First-principles data

compound  case  method  shortest Mo-Mo distance within the cluster [Å]  shortest distance to a surface S atom [Å]  net Bader charge on the cluster [e]  net Hirshfeld spin moment on the cluster [μB]  adhesion energy against the free cluster frozen in this shape (positive if bound) [eV]
2-atom molybdenum nucleus on the surface of monolayer MoS2  energetically best arrangement flat on the substrate  r2SCAN+rVV10  2.03  2.54  0.68  0.2  1.54